First-principles data

crystal	symmetry	system	method	result
rubidium hydrogen sulfide (RbHS)	P2<sub>1</sub>/m, #11	(010)-plane biaxial strain: +1.5%, cell clamped out of plane	r2SCAN+D3(BJ)-ATM	wavenumber of the lowest-lying optical phonon at the Brillouin zone centre (negative if imaginary) 36.10 1/cm; ε<sub>∞</sub> (isotropic average) 2.644; orientationally averaged refractive index in the long-wavelength limit 1.626
Cd<sub>4</sub>SSe<sub>3</sub>	Cm, #8	-	PBEsol	formation energy from the elements -0.58 eV atom⁻¹